Computed values

B3LYP-D4/C-PCM with no outer waters gives C2H3N4⁻ in aqueous solution (singlet; ligand, in any protonation state: 3-amino-1,2,4-triazole) a N–H bond length for the most positively charged H of 1.018 Å and a zero-point energy (ZPE) of 166.2 kJ/mol.
r2SCAN+rVV10 with HSE06 band edges gives P on S's site in wurtzite CdS [P63mc] (in the growth that favours it most, with chemical potentials relative to the elements of -0.24 eV for P and -1.53 eV for S) (remark: an unsure finite-size correction; not checked against measurements) a formation energy (charge +4, Fermi level at VBM) of 0.67 eV.
CCSD(T)//ωB97X-D3(BJ) predicts that the gas-phase dissociation SrMe → Sr + CH3 (remark: not checked against measurements) has a bond strength (BDE, 0 K) of 1.33 eV.
r²SCAN gives an O atom (bonded to 2 Ga and 1 Zn; 3.46 Å from the defect) at interstitial H (charge +1; as a hydroxyl; nearest metals Zn at 2.3 Å, In at 2.5 Å, Zn at 2.6 Å, In at 2.6 Å and In at 2.8 Å) in amorphous oxide with a metal composition of In:Ga:Zn = 2:2:1 (remark: not checked against measurements; a learned potential made the glass; without the cell's charged background, about 0.2 eV higher per unit of positive charge; with the core hole its sign may differ) a ΔE_B(O 1s, initial state) with respect to the pristine-film O average of -0.02 eV and an initial-state ΔBE(O 1s) vs. the same atom without the defect of 0.01 eV.
r2SCAN with semicore states gives a Zn atom (bonded to 4 O at 1.95 to 2.02 Å) in amorphous In-Ga-Zn oxide (In:Ga:Zn = 2:1:3) (defect-free, quenched sample 1) (remark: such values missed their lab check; a learned potential made the glass) a QCC C_Q for Zn-67 of 20.0 MHz.
LAK on r2SCAN geometries predicts that a Zn atom (bonded to 4 O at 1.86 to 2.18 Å) in low-density non-crystalline InGaZnO4 (mass density 5.53 g/cm³) (non-defective cell, melt-quench realization 2) (remark: such values missed their lab check; a learned potential made the glass) has a QCC C_Q for Zn-67 of -38.0 MHz.
transition-state theory on rev-vdW-DF2//r2SCAN+rVV10 predicts that the reaction Si-H* + WF6 → Si-WF5* + HF (ligand exchange on a hydrogen-ended surface) on Si0.5Ge0.5(100)-(2×1), with one H on each dimer atom (1.22 nm² cell) (remark: not checked against measurements; a higher saddle may lie on the way; one random arrangement of the alloy) has a log₁₀ of the rate of crossing the barrier from the gas, per free site, in s⁻¹, at p = 1 Torr and T = 100 °C of -18.0, a log₁₀ of the rate of crossing the barrier from the gas, per free site, in s⁻¹, at p = 1 Torr and T = 200 °C of -13.9, a log₁₀ of the rate of crossing the barrier from the gas, per free site, in s⁻¹, at p = 1 Torr and T = 300 °C of -11.1, a log₁₀ of the rate of crossing the barrier from the gas, per free site, in s⁻¹, at p = 1 Torr and T = 400 °C of -9.2, a log10 of the rate coefficient in s⁻¹ for crossing the barrier out of the adsorbed state at 100 °C of -10.7 and a log10 of the rate coefficient in s⁻¹ for crossing the barrier out of the adsorbed state at 200 °C of -5.9.
r2SCAN+rVV10 gives the reaction H* + H* → H2(g) (recombinative desorption) at the two atoms of one dimer (Si-H and Si-H) on otherwise clean Si(001)-2×1, calculated in a cell of four dimers (surface cell area 1.18 nm²) a transition-state interatomic distance of the H–H bond made in the reaction of 0.99 Å, a transition-state interatomic distance of the Si–H bond broken in the reaction, smaller of two values of 1.67 Å, a TS bond length of the longer of the two Si–H bonds that are cleaved of 2.04 Å and a lower bound on the imaginary vibrational wavenumber of the transition state of 887 1/cm.
RPBE on rescaled rev-vdW-DF2 geometries gives substitutional Al at the Ti site 1.1 Å below the Si/Ti-terminated Ti5Si3(0001) surface (remark: the same calculation in rev-vdW-DF2 missed its lab check on pure metals; reference state: not fully relaxed) a segregation energy relative to the equivalent site 3.8 Å below the surface (negative if this site is favored) of 0.03 eV.
RPBE on r2SCAN geometries predicts that Sn replacing Re at the I_2 fault, (0001) plane, in rhenium [P63/mmc, No. 194] (remark: not checked against measurements; the reference site may not be converged) has a segregation energy at the site closest to the fault plane (negative = bound) of -0.066 eV and an E_seg at the most stable site near the fault, negative for binding of -0.093 eV.
r²SCAN gives tetragonal (P42/nmc) ZrO2 with Ce on 6.25% of the cation sites (clamped to the polar phase's (111) plane at -1% biaxial strain, in its own lowest orientation, one quasi-random Zr30Ce2O64 cell) (remark: the same calculation in r2SCAN+rVV10 missed its lab check) a total energy relative to the ferroelectric orthorhombic (Pca2_1) film of 17.5 meV per formula unit.
r2SCAN+rVV10 gives one Ru adatom on Ru(0001) with substitutional Cu at x = 0.25 in the first atomic layer (remark: the slab's magnetism may be an artefact; the added element's arrangement is assumed) an adatom–Ru bond length (shortest) at the most stable site of 2.35 Å, a vertical adatom height in the most favourable adsorption site, referenced to the clean surface's outermost atom of 1.50 Å, a Bader charge q in the most favorable site of -0.07 e and an absolute Hirshfeld spin moment of the adatom at its most stable site of 0.00 Bohr magnetons.
HSE06-D3//r2SCAN+rVV10 gives atomic Cl adsorbed on α-cristobalite SiO2(101) with 2.4 OSiMe3 and 2.4 OH per nm² (coverage 0.61 per nm², reacted: on 1 Si, CH3 came loose from the slab, and in the surface 1 Si-C bond opened) (remark: not checked against measurements; one of several forms of this termination; other products may be lower) a reactive adsorption energy relative to the gas-phase molecule (negative = exothermic) of -1.30 eV.
r2SCAN+rVV10 with HSE06 band edges gives Rh substituting for W in 2H-tungsten(IV) sulfide a q_max (stable charge states) of 1 e.
a mean-field microkinetic model on optB88-vdW//rev-vdW-DF2 (worse than guessing on published processes) gives thermal ALD of Mo on Mo(111) from MoCl5, then H2O (doses: 10 Pa for 2 s then 100 Pa for 10 s, with 5 s purges) (remark: this model missed its lab check; saturation is unsure, as dense layers rebuild the surface; no growth of Mo, with solid MoO2 favoured; that may be false, as this functional puts deposition too far uphill) a net per-cycle Mo growth at 200 °C of 0.00 atoms/nm², a net per-cycle Mo growth at 300 °C of 0.00 atoms/nm² and a net per-cycle Mo growth at 400 °C of 0.00 atoms/nm².
rev-vdW-DF2 gives Ge on Mo's site in free-standing monolayer 2H-MoSe2 (remark: such values missed their lab check) a donor level (+1/0) above E_v of -0.05 eV, a donor level (+1/0) below E_c of 1.54 eV, a defect level ε(+1/0) with respect to the vacuum level of -5.58 eV, an acceptor level (0/-1) above E_v of 0.79 eV, an acceptor level (0/-1) below E_c of 0.71 eV and a defect level ε(0/-1) with respect to the vacuum level of -4.75 eV.
rev-vdW-DF2 predicts that an ordered monolayer of the carboxylic acid C3H6O2 (R-COOH → RCOO* + H*, R = ethyl, H* on a surface anion) on clean (-111) surface of monoclinic HfO2 (coverage 2.29 molecules nm⁻², 1 per surface cell) has a number of adsorbate–surface bonds averaged over the molecules of 2 per molecule and a mean d(O_mol–Hf_surf) of 2.19 Å.
r2SCAN+rVV10 predicts that S* on clean Co(0001) (surface coverage 1.19 /nm²) (remark: this method missed its lab check) has an E_ads (negative for stable adsorption) of -5.28 eV.
r²SCAN predicts that the Σ3 (110) twist grain boundary in bcc Fe (remark: not checked against measurements; r2SCAN probably overstates its magnetism) has a separation energy per unit area with respect to the crystal's relaxed free surfaces of 4.74 J/m².
HSE06 + Boltzmann transport with a constant mean free path gives WBe12 [I4/mmm, No. 139] (r2SCAN-optimized geometry) (remark: the same calculation in r2SCAN missed its lab check; a component's sign depends on the scattering that is assumed) an ordinary Hall effect (OHE) coefficient in a weak a-axis magnetic field at 295 K (negative for electrons) of -0.737 ×10⁻¹⁰ m³/C, an ordinary weak-field Hall coefficient at 295 K with the field along the c axis (negative for electron-like carriers) of -1.77 ×10⁻¹⁰ m³/C and an ordinary ⟨R_H⟩ (295 K, B → 0, orientation average) of -1.08 ×10⁻¹⁰ m³/C.
r2SCAN+rVV10 on rev-vdW-DF2 geometries gives an ordered monolayer of the sulfonic acid C18H38O3S (R-SO3H → RSO3* + ½ H2, R = octadecyl) on bare Cu(100) (remark: not checked against measurements; a small difference, which magnifies errors) a differential reaction energy per molecule from 3.94 to 4.51 molecules/nm² (negative = favorable) of -3.6 eV and a differential reaction energy per molecule from 4.51 to 5.26 molecules/nm² (negative = favorable) of -2.9 eV.
RPBE//r2SCAN+rVV10 predicts that the reaction In (adatom) + Ga (top layer) → In (top layer) + Ga (adatom) (an adatom's exchange into the top layer) on GaN(10-10) surface without adsorbates (surface cell area 1.32 nm²) (remark: not checked against measurements) has a Δ_rE of 0.91 eV.
transition-state theory on optB88-vdW//r2SCAN+rVV10 predicts that the reaction Ru(tmm)(CO)3 → Ru(tmm)(CO)2* + CO (Ru(tmm)(CO)3 = tricarbonyl(trimethylenemethane)ruthenium) at a full inhibitor layer of acetylacetone (enol) (bound by Hacac + OH* → C5H7O2* + H2O; 3.6 per nm²) on amorphous Al2O3 surface with an OH density of 7.2 nm⁻² (surface cell area 1.11 nm², p = 10 Pa) (remark: not checked against measurements; a higher saddle may lie on the way; a surface atom is drawn up, over an unknown barrier; an unconfirmed saddle; one patch of a glass that a learned potential made; the slab has a lower form; with estimated vibrations) has a log10 of the first-order rate constant for reaction of the adsorbed species, in s⁻¹, at 250 °C of -11.1.
RPBE predicts that metallic silver [Fm-3m, No. 225] ((111)[11-2] shear loading, all other σ_ij = 0) (remark: so low a stress is rough, and there may be a later peak) has a true (Cauchy) shear stress when sheared by 15.8% of 1.01 GPa, a true (Cauchy) shear stress when sheared by 17.5% of 0.98 GPa and a true (Cauchy) shear stress when sheared by 21% of 0.84 GPa.
harmonic transition-state theory on r2SCAN+rVV10//rev-vdW-DF2 gives C2* → 2 C* on the Al/Co-terminated CoAl(110) surface (remark: the same calculation in rev-vdW-DF2 missed its lab check on barriers; the program warned about an electronic state; the saddle has no imaginary mode on a rigid slab; the surface itself rearranges; the slab's lower magnetic state isn't used) a log10(k_1/s⁻¹), forward step, T = 200 °C of 0.7, a log10(k_1/s⁻¹), forward step, T = 300 °C of 2.9 and a log10(k_1/s⁻¹), forward step, T = 400 °C of 4.3.
r2SCAN+rVV10 gives a vacuum-separated ZrO2 (011) slab containing 8 cation planes and constructed from the non-centrosymmetric orthorhombic structure (space group Pca2_1) (polar c axis, 1×2 supercell, 3 OH⁻ adsorbed on the positive surface and as many H⁺ on the negative surface per 76 Å² cell) (remark: not checked against measurements; includes the effect of the field from its faces' net charge; it may have no barrier to the lower form; only metastable) a slab energy in excess of the bulk crystal and free H2O at 0 K, divided by the total area of both surfaces of 1.114 J/m², a formation energy relative to monoclinic P21/c bulk and gas-phase H2O at 0 K of 363.7 meV per cation and a relative energy (vs. this slab's lowest-energy structure found) of 4 meV per cation.
r2SCAN-D4//ωB97X-D3(BJ) gives the gas-phase DEA pathway of WCl5(AsH3) with WCl5⁻ as the ionic fragment and AsH3 as the neutral fragment (remark: not checked against measurements) a thermochemical threshold at 0 K of -2.67 eV.
r2SCAN + T-matrix and Boltzmann transport predicts that Cu substituting for Ga in gallium mononitride (q = -1, 1 unpaired spin, defect density 1e20 cm⁻³, without phonon-carrier scattering) (remark: this method missed its lab check on dopants that give free carriers; the defect's scattering is probably a little low; leaves out scattering by the defect's spin or reorientation) has an average rate of phonon scattering by defects at 1 THz from bond-stiffness changes alone of 2.5 ns⁻¹, an average rate of phonon scattering by defects at 1.5 THz from bond-stiffness changes alone of 20 ns⁻¹, an average rate of phonon scattering by defects at 2 THz from bond-stiffness changes alone of 99 ns⁻¹, an average rate of phonon scattering by defects at 3 THz from bond-stiffness changes alone of 120 ns⁻¹, an average rate of phonon scattering by defects at 4 THz from bond-stiffness changes alone of 100 ns⁻¹ and an average rate of phonon scattering by defects at 6 THz from bond-stiffness changes alone of 51 ns⁻¹.
B2GP-PLYP-D3(BJ)//ωB97X-D3(BJ) gives gaseous NbFCl (name: chlorofluoroniobium) (remark: not checked against measurements; a ground state's spin is unsure) an adiabatic electron affinity (EA_a) of 1.14 eV and an anion vertical electron detachment energy (VEDE) of 1.17 eV.
LAK on r2SCAN geometries gives an O atom (bonded to 2 Ga and 1 Zn; 2.95 Å from the defect) at an O vacancy holding two H (charge +2; as one H on metal and a hydroxyl; the missing O was bonded to 2 Ga and 2 Zn; nearest metals Ga at 1.8 Å, Zn at 2.6 Å, Zn at 2.9 Å, Ga at 3.0 Å and Zn at 3.1 Å) in gallium zinc oxide (amorphous, 1 Ga per 1 Zn) (remark: such values missed their lab check; a learned potential made the glass) a C_Q(¹⁷O) of 4.94 MHz.
GGA-PBEsol gives the amorphous phase of WSi2 (formed by rapid cooling of the melt) (remark: not fully relaxed; a learned potential made the glass) a density of 8.97 g/cc and a volume change from the I4/mmm crystal with as many atoms (uncertain by 0.5 points or more) of 11 %.
transition-state theory on rev-vdW-DF2//r2SCAN+rVV10 predicts that the reaction NH2* + imidazole → N2C3H3* + NH3 on amorphous Si3N4 with surface densities of 4.3 NH2 and 4.3 NH per nm² (surface cell area 1.16 nm², p = 10 Pa) (remark: this method missed its lab check on sticking probabilities; its edge-sharing tetrahedra may be unusually reactive; one patch of a glass that a learned potential made; other bonds change too; the slab has a lower form; with estimated vibrations) has a log₁₀ of the net reaction rate per surface site (s⁻¹) at 150 °C, side reactions ignored of -10.6, a log₁₀ of the net reaction rate per surface site (s⁻¹) at 250 °C, side reactions ignored of -8.7, a log₁₀ of the net reaction rate per surface site (s⁻¹) at 350 °C, side reactions ignored of -7.4 and a log₁₀ of the net reaction rate per surface site (s⁻¹) at 450 °C, side reactions ignored of -6.4.